Simulation summary

Calculations on Al_In + H near the a-Al2O3/bixbyite-In2O3(001) interface (depth into In2O3 (bixbyite) from interface 1: 6.6 Å) with DFT-HSE06 (remark: one site in one model; a metastable level; its depth differs with its charge; this method missed its lab check) yield a transition level above valence band of bixbyite In2O3 (+3/+2) of 1.39 eV and a transition level above valence band of bixbyite In2O3 (+2/+1) of 0.17 eV.